DFT results

Calculations on trigonal GaGeP (P3m1, #156) with DFT-r2SCAN yield a density of 4.54 g/cm³, an energy above competing phases of 29 meV/atom and a cohesive energy of 3.69 eV/atom.
With r²SCAN+U, we obtain for monoclinic Na₄NiO₃ (P2₁/c, #14) a density of 2.95 g/cm³ and an energy above competing phases of 93 meV/atom.
Calculations on monoclinic TaO₂ (C2/m, #12) with r²SCAN+rVV10 yield a density of 10.36 g/cm³, an energy above competing phases of 26 meV/atom and a cohesive energy of 7.59 eV/atom. Experiment gives TaO2 (tetragonal, rutile-related) a density of 10.4 g/cm³.
With DFT-r2SCAN, we obtain for orthorhombic LiBO₂ (Pca2₁, #29) a density of 2.89 g/cm³, an energy above competing phases of -25 meV/atom and a cohesive energy of 5.92 eV/atom. Experimentally, LiBO2 (P21/c) has a density of 2.223 g/cm³ (298 K).
With DFT-r2SCAN, we obtain for spinel Zr₃N₄ a density of 5.74 g/cm³, an energy above competing phases of 43 meV/atom and a cohesive energy of 6.94 eV/atom. Experiment gives Zr3N4 (cubic (c-Zr3N4), I-43d) a density of 7.15 g/cm³.
Calculations on orthorhombic RbYF₄ (Cmcm, #63) (spin-restricted) with DFT-r2SCAN yield a density of 3.32 g/cm³ and a cohesive energy of 5.34 eV/atom.
Calculations on trigonal BiSbAs (P3̄m1, #164) with r²SCAN+rVV10 yield a density of 7.70 g/cm³, an energy above competing phases of 41 meV/atom, a cohesive energy of 2.79 eV/atom and a states at Fermi level of 0.087 per eV per atom.
With r²SCAN+rVV10, we obtain for rhombohedral Ge₂TeI₂ (R3̄m, #166) a density of 5.51 g/cm³, an energy above competing phases of 34 meV/atom and a cohesive energy of 2.88 eV/atom.
Calculations on cubic TaCu₃Po₄ (P4̄3m, #215) with DFT-r2SCAN yield a density of 8.85 g/cm³, an energy above competing phases of -18 meV/atom and a cohesive energy of 3.61 eV/atom.
With r²SCAN+rVV10, we obtain for thoreaulite (SnTa₂O₆) a density of 8.30 g/cm³, an energy above competing phases of -34 meV/atom and a cohesive energy of 6.89 eV/atom.
Calculations on Pd6Ga2O9 (F222) with DFT-r2SCAN yield a density of 7.17 g/cm³, an energy above competing phases of 106 meV/atom and a cohesive energy of 4.19 eV/atom.
Calculations on hexagonal Be₄B₆O₁₂S (P6₃mc, #186) with DFT-r2SCAN yield a density of 2.61 g/cm³, an energy above competing phases of 129 meV/atom and a cohesive energy of 6.38 eV/atom.
With DFT-r2SCAN, we obtain for Zr2N (P-3m1) a density of 6.65 g/cm³, an energy above competing phases of 38 meV/atom, a cohesive energy of 6.73 eV/atom and a states at Fermi level of 0.63 per eV per atom.
Calculations on rhombohedral Sc₃O₂S₂ (R3̄m, #166) with DFT-r2SCAN yield a density of 3.70 g/cm³, an energy above competing phases of 49 meV/atom, a cohesive energy of 6.31 eV/atom and a states at Fermi level of 0.41 per eV per atom.
Calculations on NdGaO3 (Pnma) with DFT-HSE06 yield a density of 7.53 g/cm³ and an energy above competing phases of 21 meV/atom. Measurements on it find a density of 7.561 g/cm³ (perovskite, from unit-cell volume).
With DFT-r2SCAN, we obtain for orthorhombic Rb₂KAg₉Au₆ (Cmmm, #65) a density of 9.86 g/cm³, an energy above competing phases of 51 meV/atom, a cohesive energy of 2.82 eV/atom and a states at Fermi level of 0.21 per eV per atom.
With r²SCAN+rVV10, we obtain for CdIn (R-3m) a density of 7.98 g/cm³, an energy above competing phases of 24 meV/atom, a cohesive energy of 1.96 eV/atom and a states at Fermi level of 0.32 per eV per atom.
With r²SCAN+rVV10, we obtain for hexagonal Ga₂SnSe₃ (P6₃mc, #186) a density of 5.08 g/cm³, an energy above competing phases of 44 meV/atom and a cohesive energy of 3.51 eV/atom.
Calculations on rhombohedral NaBaTiTaO₆ (R3m, #160) with r²SCAN+rVV10 yield a density of 6.46 g/cm³, an energy above competing phases of 29 meV/atom and a cohesive energy of 6.55 eV/atom.
Calculations on triclinic Ca₂Zr₇O₁₆ (P1̄, #2) with DFT-r2SCAN yield a density of 5.30 g/cm³ and a cohesive energy of 7.25 eV/atom.
With r²SCAN+U, we obtain for monoclinic NiPdO₃ (C2/m, #12) a density of 6.30 g/cm³ and an energy above competing phases of 77 meV/atom.
Calculations on CeFe₄Sb₁₂ skutterudite with DFT-r2SCAN yield a density of 7.94 g/cm³, an energy above competing phases of 47 meV/atom, a cohesive energy of 3.25 eV/atom and a states at Fermi level of 0.22 per eV per atom.
With DFT-r2SCAN, we obtain for rhombohedral KBO₂ (R3̄c, #167) a density of 2.40 g/cm³, an energy above competing phases of -49 meV/atom and a cohesive energy of 5.65 eV/atom. Measurements on KBO2 (R-3c) find a density of 2.3 g/cm³ (298 K).
With r²SCAN+rVV10, we obtain for AgAlTeSe (I212121) a density of 5.22 g/cm³, an energy above competing phases of 27 meV/atom and a cohesive energy of 3.57 eV/atom.
With DFT-r2SCAN, we obtain for monoclinic MgZn₄InAlO₈ (Pm, #6) a density of 5.35 g/cm³, an energy above competing phases of 20 meV/atom and a cohesive energy of 4.55 eV/atom.
Calculations on PbS2 (P-3m1) with r²SCAN+rVV10 yield a density of 6.18 g/cm³, an energy above competing phases of 359 meV/atom and a cohesive energy of 3.17 eV/atom.
Calculations on Ca3LaSi4 (Pmm2) with DFT-r2SCAN yield a density of 3.19 g/cm³, an energy above competing phases of 12 meV/atom, a cohesive energy of 4.27 eV/atom and a states at Fermi level of 0.42 per eV per atom.
Calculations on trigonal Zn₂NiTi₃O₉ (P3̄, #147) with DFT-r2SCAN yield a density of 5.18 g/cm³, an energy above competing phases of 17 meV/atom and a cohesive energy of 5.74 eV/atom.
Calculations on hexagonal CsCu₂Au₃ (P6/mmm, #191) with DFT-r2SCAN yield a density of 11.19 g/cm³, an energy above competing phases of 136 meV/atom, a cohesive energy of 3.18 eV/atom and a states at Fermi level of 0.20 per eV per atom.
With r²SCAN+rVV10, we obtain for rhombohedral Cs₃Rb₆Tl₃Re₁₂Te₂₉Se (R3, #146) a density of 6.45 g/cm³, an energy above competing phases of 33 meV/atom and a cohesive energy of 3.91 eV/atom.
With DFT-r2SCAN, we obtain for cubic TlIn₂S₄ (Fd3̄m, #227) a density of 5.28 g/cm³, an energy above competing phases of 84 meV/atom, a cohesive energy of 3.27 eV/atom and a states at Fermi level of 0.29 per eV per atom.
Calculations on rhombohedral ScAlF₆ (R3̄, #148) with DFT-r2SCAN yield a density of 2.97 g/cm³, an energy above competing phases of -5 meV/atom and a cohesive energy of 5.68 eV/atom.